First-principles data

Crystal, System, Method, Remark, Result
amorphous Ga2O3, "Ga atom (bonded to 5 O at 1.83 to 2.02 Å), defect-free, quenched sample 2", r²SCAN with semicore states, such values missed their lab check; a learned potential made the glass, ⁷¹Ga QCC (C_Q) -18.1 MHz
low-density amorphous InGaZnO₄ (5.24 g/cm³), "Ga atom (bonded to 4 O at 1.83 to 1.91 Å) (the higher in coupling of 2 such), defect-free, quenched sample 7", HSE06 on r²SCAN geometries, such values missed their lab check; a learned potential made the glass, ⁷¹Ga QCC (C_Q) 10.7 MHz
non-crystalline In–Ga–Zn oxide with [In]:[Ga]:[Zn] = 1:3:2, "Ga atom (bonded to 5 O; to 4 O without the defect; 3.53 Å from the defect) at interstitial H (charge -1; as H on metal; nearest metals In at 1.8 Å, Zn at 2.2 Å, Zn at 2.9 Å, Zn at 2.9 Å and Ga at 3.1 Å)", r2SCAN meta-GGA, "such values missed their lab check; a learned potential made the glass; usually not the lowest form at this charge; includes a lasting rearrangement of the glass; the sign means little, as η is near 1", ⁷¹Ga QCC (C_Q) -20.1 MHz; EFG asymmetry parameter η 0.95
amorphous In-Ga-Zn oxide (In:Ga:Zn = 2:1:1), "Ga atom (bonded to 4 O at 1.84 to 1.93 Å), defect-free, quenched sample 6", LAK on r²SCAN geometries, such values missed their lab check; a learned potential made the glass, ⁷¹Ga QCC (C_Q) 21.4 MHz
amorphous gallium zinc oxide with an atomic Ga:Zn ratio of 1:2, "Ga atom (bonded to 4 O; 3.77 Å from the defect) at an O vacancy (charge +2; the missing O was bonded to 1 Ga and 3 Zn; nearest metals Ga at 2.1 Å, Zn at 2.2 Å, Zn at 2.4 Å, Zn at 3.1 Å and Zn at 3.1 Å)", HSE06 on r²SCAN geometries, such values missed their lab check; a learned potential made the glass, ⁷¹Ga QCC (C_Q) 21.7 MHz
amorphous In-Ga-Zn oxide (In:Ga:Zn = 1:1:2), "Ga atom (bonded to 4 O at 1.85 to 1.87 Å), defect-free, quenched sample 3", r2SCAN meta-GGA, such values missed their lab check; a learned potential made the glass, ⁷¹Ga QCC (C_Q) -7.0 MHz; EFG asymmetry parameter η 0.47
non-crystalline In–Ga–Zn oxide with [In]:[Ga]:[Zn] = 2:1:2, "Ga atom (with a share of the trapped electrons; neighbours O at 1.84, 1.85, 1.86 and 1.89 Å; nearest metal Ga at 2.96 Å; 2.4 Å from the defect) at an O vacancy (charge 0; the missing O was bonded to 1 In, 1 Ga and 1 Zn; nearest metals Zn at 1.7 Å, In at 1.8 Å, Ga at 2.4 Å, Zn at 2.9 Å and In at 3.2 Å)", LAK on r²SCAN geometries, such values missed their lab check; a learned potential made the glass, ⁷¹Ga QCC (C_Q) 34.6 MHz; EFG asymmetry parameter η 0.33
non-crystalline In–Ga–Zn oxide with [In]:[Ga]:[Zn] = 1:1:4, "Ga atom (neighbours O at 1.85, 1.86 and 1.88 Å; H at 1.60 Å; nearest metal In at 2.97 Å; 1.6 Å from the defect) at an O vacancy holding one H (charge -1; as H on metal; the missing O was bonded to 1 In, 1 Ga and 1 Zn; nearest metals Ga at 2.0 Å, In at 2.1 Å, Zn at 2.4 Å, In at 3.2 Å and Zn at 3.5 Å)", LAK on r²SCAN geometries, "such values missed their lab check; a learned potential made the glass; it may ionize in a larger cell; metals trap two of the electrons, and in HSE06 such forms are almost never as stable as charge +1", ⁷¹Ga QCC (C_Q) 12.9 MHz; EFG asymmetry parameter η 0.39